rock-salt ScSe (Fm-3m), +0.75% biaxial strain in the (110) plane; r2SCAN-L; density of states within about 0.2 eV of the Fermi level: 0.654 states/eV per atom; mean Fermi velocity: 6.122 10⁵ m/s; energy relative to the unstrained cell: 0.986 meV/atom; mean in-plane stress, positive in tension: 1.144 GPa
Cu3Au-type HfIr₃; HSE06; density of states within about 0.2 eV of the Fermi level: 0.481 states/eV per atom; mean Fermi velocity: 6.157 10⁵ m/s
rhombohedral La-Rh-Co compound LaRhCo₂ (R3̄m); optPBE-vdW; density of states within about 0.2 eV of the Fermi level: 1.355 states/eV per atom; mean Fermi velocity: 1.992 10⁵ m/s; spin polarisation near the Fermi level: -57.13 %; largest spin moment on one atom: 0.983 μB
La3Rh2In3 (P-62m); PBEsol; density of states within about 0.2 eV of the Fermi level: 0.712 states/eV per atom; shear modulus (Hill average): 26.94 GPa; Young's modulus (Hill average): 72.17 GPa; elastic constant C11: 108.5 GPa; elastic constant C12: 61.37 GPa; elastic constant C13: 60.94 GPa
trigonal iron gallium sulfide Fe₂Ga₂S₅ (P3̄m1), -1.2% [112̄0] uniaxial strain; rVV10 (remark: not the ground state); density of states within about 0.2 eV of the Fermi level: 0.806 states/eV per atom; spin polarisation near the Fermi level: -61.91 %; largest spin moment on one atom: 3.218 μB; energy relative to the unstrained cell: 0.866 meV/atom; uniaxial stress, positive in tension: -0.978 GPa
rhombohedral Eu-Ir-Cu-Zn compound EuIrCuZn (R3m); PBEsol+SOC; density of states within about 0.2 eV of the Fermi level: 1.689 states/eV per atom; largest spin moment on one atom: 6.416 μB; largest orbital moment on one atom, in size: 0.512 μB
tetragonal yttrium iron gallium carbide YFe₂Ga₂C (P4/mmm), under biaxial strain of +3% in the (001) plane, other dimensions fixed; optB88-vdW; density of states within about 0.2 eV of the Fermi level: 0.831 states/eV per atom; energy relative to the unstrained cell: 30.24 meV/atom; mean in-plane stress, positive in tension: 10.90 GPa
damiaoite (PtIn₂), +1.2% (111) biaxial strain; PBEsol; density of states within about 0.2 eV of the Fermi level: 0.381 states/eV per atom; mean Fermi velocity: 11.27 10⁵ m/s; energy relative to the unstrained cell: 2.431 meV/atom; mean in-plane stress, positive in tension: 1.527 GPa
tetragonal tin telluride SnTe (P4₂/mmc); mTASK; density of states within about 0.2 eV of the Fermi level: 0.501 states/eV per atom
cubic rhenium germanide ReGe (P2₁3), lattice fixed to that of ReSi; LDA; density of states within about 0.2 eV of the Fermi level: 0.636 states/eV per atom
hexagonal Y-Ni-Cu compound YNi₃Cu₂ (P6/mmm), +0.75% (0001) biaxial strain; r2SCAN+rVV10; density of states within about 0.2 eV of the Fermi level: 0.659 states/eV per atom; energy relative to the unstrained cell: 1.326 meV/atom; mean in-plane stress, positive in tension: 2.054 GPa
orthorhombic W-Mo-Ru compound WMoRu₂ (Pmmm); HSE06; density of states within about 0.2 eV of the Fermi level: 0.823 states/eV per atom; mean Fermi velocity: 6.129 10⁵ m/s; shear modulus (Hill average): 121.8 GPa; Young's modulus (Hill average): 325.1 GPa; Poisson's ratio (Hill average): 0.335; longitudinal speed of sound in a polycrystal: 5.945 km/s
tetragonal yttrium titanium silicide YTiSi (P4/nmm); BEEF-vdW; density of states within about 0.2 eV of the Fermi level: 1.087 states/eV per atom
CrHfWN3 (P3m1); PBEsol; density of states within about 0.2 eV of the Fermi level: 0.433 states/eV per atom; shear modulus (Hill average): 186.1 GPa; Young's modulus (Hill average): 468.9 GPa; elastic constant C11: 605.0 GPa; elastic constant C12: 173.2 GPa; elastic constant C13: 168.5 GPa
tetragonal Nb-Au compound Nb₃Au₂ (I4/mmm), -2.4% (001) biaxial strain; HSE06; density of states within about 0.2 eV of the Fermi level: 0.530 states/eV per atom; energy relative to the unstrained cell: 18.77 meV/atom; mean in-plane stress, positive in tension: -7.122 GPa
LaPd4Zn (Cmmm), -3% biaxial strain in the (100) plane; HISS; density of states within about 0.2 eV of the Fermi level: 0.241 states/eV per atom; energy relative to the unstrained cell: 21.76 meV/atom; mean in-plane stress, positive in tension: -6.546 GPa